compound  case  method  remark  result
reaction Ru(Me-amd)* + O* → Ru* + CH3NC(CH3)(O)NCH3* on Ru(10-11)  Me-amd: N,N'-dimethylacetamidinate  harmonic transition-state theory on RPBE//rev-vdW-DF2  -  log10 of the forward rate constant in s⁻¹ at 200 °C, per site at unit coverages -11.2; log10 of the forward rate constant in s⁻¹ at 300 °C, per site at unit coverages -6.9; log10 of the forward rate constant in s⁻¹ at 400 °C, per site at unit coverages -3.9; 300 °C reverse rate constant per site at unit coverages, log10(k/s⁻¹) 0.6
elementary step BBr3* + * → BBr2* + Br* on Mo(111)  -  harmonic transition-state theory on rev-vdW-DF2  this method missed its lab check on barriers; a reactant or product has no intact minimum  log10 of the forward rate constant in s⁻¹ at 200 °C 12.5; log10 of the forward rate constant in s⁻¹ at 300 °C 12.5; log10 of the forward rate constant in s⁻¹ at 400 °C 12.6; log10 of the reaction probability per incident gas molecule at 300 °C 0.0